gaseous VI4 (name: vanadium tetraiodide) was studied in binary-encounter-Bethe (BEB) theory on Hartree-Fock orbitals with an ωB97M-V threshold (remark: not checked against measurements; its ionization threshold is unsure), where its 10 eV total electron ionisation (EI) cross-section equals 0.0943 Å² and its 12 eV total electron ionisation (EI) cross-section equals 1.70 Å².
Within binary-encounter-Bethe (BEB) theory on Hartree-Fock orbitals with an ωB97M-V threshold, gaseous CuO (name: copper monoxide) (remark: not checked against measurements) is found to have a 10 eV total electron ionisation (EI) cross-section of 0.0305 Å².